Calculated properties

Formula  System  Functional  Remark  Core-level Hf 4f7/2 binding energy (from the vacuum level of the adsorbate-free surface, calibrated to one measured line) [eV]
non-crystalline HfO₂ carrying 6.7 fluorine atoms per nm² of surface  surface Hf atom (bonded to 5 O and F, and to N of the adsorbate; 3.4 Å below the adsorbate-free surface's top heavy atom) beside intact adsorbed SiMe2(NMe2)2, coverage 0.84 per nm²  HSE06 ΔSCF on r2SCAN+rVV10 geometries  its lab check passed, but had no case like this; one small patch, and a learned potential made the glass; the surface is metastable, as it has a lower form; its calibration, in a metal, may not carry over; less sure for a transition metal in a compound  22.35